First-principles data

crystal; space group; system; functional; result; experimental value
Ag2Pt3Pd3; P2/m, no. 10; -; DFT-r2SCAN; "density ρ 15.00 g/cm^3; avg. NN distance r_NN 2.768 Å; lattice constant a 4.806 Å; b 2.779 Å; cell length c 9.414 Å; β angle of the conventional unit cell 99.49 °"; -
Pd2ZrMg; Fm-3m, no. 225; -; DFT-r2SCAN; "density ρ 7.875 g/cm^3; avg. NN distance r_NN 2.823 Å; lattice constant a 6.519 Å; average distance from the Zr site to its 8 nearest neighbors 2.823 Å"; -
GaSc2N3; Immm, no. 71; -; DFT-PBEsol; "density ρ 5.226 g/cm^3; avg. NN distance r_NN 2.169 Å; lattice constant a 3.111 Å; b 4.467 Å; cell length c 9.222 Å; average distance from the Ga site to its 6 nearest neighbors 2.182 Å"; -
Y2S2Te; Immm, no. 71; -; DFT-r2SCAN; "density ρ 4.051 g/cm^3; avg. NN distance r_NN 2.794 Å; lattice constant a 4.197 Å; b 5.355 Å; cell length c 13.48 Å; average distance from the Y site to its 6 nearest neighbors 2.843 Å"; -
GeScSbSe; P3m1, no. 156; -; r²SCAN+D3(BJ); "density ρ 4.403 g/cm^3; avg. NN distance r_NN 2.619 Å; lattice constant a 4.102 Å; cell length c 8.240 Å; average distance from the Sc site to its 4 nearest neighbors 2.595 Å"; -
MgBa3O; Pm-3m, no. 221; biaxial ε_∥ = +1%, (001) plane; DFT-r2SCAN; "density ρ 4.264 g/cm^3; avg. NN distance r_NN 3.023 Å; shortest Ba–neighbor distance in the first coordination shell 2.759 Å; longest Ba bond length in the first coordination shell 2.825 Å; perpendicular strain ε_⊥ along the (001) normal -1.355 %"; -
IrNb7; I4/mmm, no. 139; -; DFT-r2SCAN; "density ρ 10.08 g/cm^3; avg. NN distance r_NN 2.814 Å; lattice constant a 4.606 Å; cell length c 13.09 Å; average distance from the Nb site to its 8 nearest neighbors 2.827 Å"; -
LaSc; P4/nmm, no. 129; -; DFT-PBEsol; "density ρ 5.333 g/cm^3; avg. NN distance r_NN 3.314 Å; lattice constant a 3.525 Å; cell length c 9.215 Å; average distance from the Sc site to its 12 nearest neighbors 3.384 Å"; -
GaIn2ScN4; C2/m, no. 12; -; DFT-r2SCAN; "density ρ 7.157 g/cm^3; avg. NN distance r_NN 2.218 Å; lattice constant a 10.60 Å; b 3.203 Å; cell length c 5.554 Å; β angle of the conventional unit cell 99.75 °"; -
CaPtP; P-6m2; -; DFT-r2SCAN; "density ρ 7.414 g/cm^3; avg. NN distance r_NN 2.604 Å; lattice constant a 4.043 Å; cell length c 4.211 Å; average distance from the Pt site to its 3 nearest neighbors 2.334 Å"; -
CdLiKO2; P3m1, no. 156; -; DFT-r2SCAN; "density ρ 4.333 g/cm^3; avg. NN distance r_NN 2.240 Å; lattice constant a 3.496 Å; cell length c 6.897 Å; average distance from the K site to its 9 nearest neighbors 2.825 Å"; -
BiNi4In4Sb3; P-43m, no. 215; -; DFT-r2SCAN; "density ρ 8.578 g/cm^3; avg. NN distance r_NN 2.689 Å; lattice constant a 6.262 Å; average distance between Sb and its 4 nearest neighbours 2.689 Å; average distance between Bi and its 4 nearest neighbours 2.781 Å"; -
ScZrMo4; F-43m; -; DFT-r2SCAN; "density ρ 7.938 g/cm^3; avg. NN distance r_NN 2.830 Å; lattice constant a 7.577 Å; average distance from the Zr site to its 16 nearest neighbors 3.177 Å"; -
Nb3Ru6MnFe2; Immm; -; DFT-r2SCAN; "density ρ 9.935 g/cm^3; avg. NN distance r_NN 2.657 Å; lattice constant a 4.359 Å; b 6.168 Å; cell length c 13.08 Å; average distance between Fe and its 8 nearest neighbours 2.658 Å"; -
WYMgCaO6; Cm, no. 8; -; DFT-r2SCAN; "density ρ 5.758 g/cm^3; avg. NN distance r_NN 2.029 Å; lattice constant a 9.483 Å; b 5.812 Å; cell length c 5.448 Å; β angle of the conventional unit cell 123.7 °"; -
Rb2SeI6; Fm-3m, no. 225; -; DFT-HSE06; "density ρ 4.348 g/cm^3; avg. NN distance r_NN 3.081 Å; lattice constant a 11.56 Å; I-site bond distance averaged over the first neighbor shell 2.794 Å"; -
InIrNb; P-62m, no. 189; -; DFT-r2SCAN; "density ρ 12.86 g/cm^3; avg. NN distance r_NN 2.779 Å; lattice constant a 7.753 Å; cell length c 2.975 Å; average distance from the In site to its 12 nearest neighbors 2.913 Å"; -
SrAg5Cd; I-4m2; -; DFT-r2SCAN; "density ρ 8.411 g/cm^3; avg. NN distance r_NN 2.843 Å; lattice constant a 7.256 Å; cell length c 5.545 Å; average distance from the Cd site to its 10 nearest neighbors 2.934 Å"; -
Cu3RhAl4; Cmmm; -; DFT-r2SCAN; "density ρ 6.420 g/cm^3; avg. NN distance r_NN 2.556 Å; lattice constant a 5.976 Å; b 8.353 Å; cell length c 4.160 Å; average distance from the Cu site to its 8 nearest neighbors 2.562 Å"; -
KRb3Po2; P-4m2, no. 115; -; DFT-r2SCAN; "density ρ 3.662 g/cm^3; avg. NN distance r_NN 3.736 Å; lattice constant a 6.116 Å; cell length c 8.648 Å; average distance between K and its 4 nearest neighbours 3.717 Å; average distance between Rb and its 4 nearest neighbours 3.755 Å"; -
Zn2SeTe; I-42d, no. 122; -; DFT-r2SCAN; "density ρ 5.490 g/cm^3; avg. NN distance r_NN 2.511 Å; lattice constant a 5.889 Å; cell length c 11.77 Å; d_min(Zn–any atom) 2.471 Å"; -
Bi2In4SbSe; I-42m, no. 121; -; DFT-r2SCAN; "density ρ 6.092 g/cm^3; avg. NN distance r_NN 2.841 Å; lattice constant a 6.680 Å; cell length c 13.17 Å; average distance between Sb and its 4 nearest neighbours 2.881 Å; average distance between Bi and its 4 nearest neighbours 2.918 Å"; -
cadmium chloride; P-3m1, no. 164; -; r²SCAN+D3(BJ); "density ρ 4.113 g/cm^3; avg. NN distance r_NN 2.642 Å; lattice constant a 3.838 Å; average distance from the Cd site to its 6 nearest neighbors 2.642 Å"; CdCl2 (R-3m): density 4.047 g/cm³ (298 K, specific gravity)
SbO2F; Cc, no. 9; -; rVV10; "density ρ 5.542 g/cm^3; avg. NN distance r_NN 1.995 Å; lattice constant a 8.677 Å; b 5.208 Å; cell length c 5.551 Å; β angle of the conventional unit cell 124.4 °"; -